With WC, we obtain for AuCuGa2TeSe3 (Cm) (remark: doubtful: it includes the strain energy of another functional's geometry) a mixing energy relative to AuCuGa<sub>2</sub>Te<sub>4</sub> and AuCuGa<sub>2</sub>Se<sub>4</sub> in the I-42m structure of 11.96 meV atom⁻¹.